Calculations on triclinic Yb2SiO4(CO3) (P-1) with r2SCAN yield a maximum integrated spin magnetization within an atomic sphere of 0.95 Bohr magnetons.
With r2SCAN, we obtain for GaCr4Se8 (F-43m) a μ_0M_s of 0.45 T and a spin polarization at the Fermi level of 100 %.
Calculations on tetragonal Cu5SeS2 (I4/mmm) with r²SCAN+rVV10 yield a ΔEf of -0.08 eV/atom.
Calculations on La2Mg7 (R-3m) with r2SCAN yield a mean Bader basin volume V_Bader of La of 31.6 Å³ and a mean Bader basin volume V_Bader of Mg of 25.0 Å³.
Calculations on LuAg6O8Cl (Fm-3m) with r2SCAN yield a mean Bader basin volume V_Bader of Ag of 16.9 Å³, a mean Bader basin volume V_Bader of Lu of 11.7 Å³, a mean Bader basin volume V_Bader of Cl of 32.1 Å³ and a mean Bader basin volume V_Bader of O of 11.8 Å³.
Calculations on hexagonal Y2InC (P63/mmc) with r2SCAN yield an average QTAIM charge of Y of 1.71 e, an average QTAIM charge of In of -1.10 e and an average QTAIM charge of C of -2.31 e.
With r²SCAN+rVV10, we obtain for C10H10O4S2 (P-1) a C 2p orbital occupancy per atom of 2.6, a centroid of the occupied C 2p PDOS (E_VBM = 0) of -5.91 eV, a H 1s orbital occupancy per atom of 0.6, a centroid of the occupied H 1s PDOS (E_VBM = 0) of -6.96 eV, an O 2p orbital occupancy per atom of 4.5 and a centroid of the occupied O 2p PDOS (E_VBM = 0) of -5.49 eV.
Calculations on triclinic Ti6CBr12 (P-1) with r²SCAN+U+rVV10 yield a hole effective mass mh* at 9° from [010] of 13 m₀.
With r²SCAN+rVV10, we obtain for triclinic C11H9Br3Cu2N2O2 (P-1) a net magnetic moment μ of 0.07 μB/atom.
With r²SCAN+rVV10, we obtain for triclinic C15H14N3O2Pd (P-1) an average QTAIM charge of N of -0.46 e, an average QTAIM charge of H of 0.06 e, an average QTAIM charge of Pd of 0.51 e, an average QTAIM charge of C of 0.16 e and an average QTAIM charge of O of -1.18 e.
Calculations on Cr3Si-type Nb3Sb with r2SCAN yield a free-carrier plasma frequency of 2.35 eV, a root-mean-square Fermi velocity of 3.47 ×10⁵ m/s and a product of electrical resistivity ρ and carrier mean free path λ of 32.5 ×10⁻¹⁶ Ω m².
With r²SCAN + spin-orbit coupling, we obtain for rhombohedral SrCaNBr (R3m) a spin-orbit-induced spin splitting in the valence band of 0.00 meV and a spin splitting ΔCB of 0.00 meV.
Calculations on monoclinic NaY(NH2)4 (Cc) with r2SCAN yield a hull distance of 0.0 meV per atom, an atomization energy per atom of 3.69 eV/atom and a D_calc of 2.17 g/cm3.
Calculations on monoclinic C14H14Br4Hg2S2 (C2/c) with r²SCAN+rVV10 yield a C–H nearest-neighbor distance of 1.08 angstrom, a first-neighbor distance r(C–C) of 1.39 angstrom, a C–S nearest-neighbor distance of 1.78 angstrom and a Hg–Br nearest-neighbor distance of 2.51 angstrom.
With r2SCAN, we obtain for trigonal Li2Zr(PO4)2 (P-3) a basal-plane hole effective mass of 7.6 m₀ and a mh* along c of 5.0 m₀.
Calculations on tetragonal Rb2EuCl4 (I4/mmm) with r²SCAN+rVV10 yield a mean Bader basin volume V_Bader of Rb of 31.3 Å³, a mean Bader basin volume V_Bader of Eu of 19.0 Å³ and a mean Bader basin volume V_Bader of Cl of 38.1 Å³.